crystal, system, theory, workfunction [eV]
MoRu6, "(001) film, about 12 Å thick ({210} on the underlying cubic axes), with Fe for the outermost Ru", DFT (PBEsol), 4.29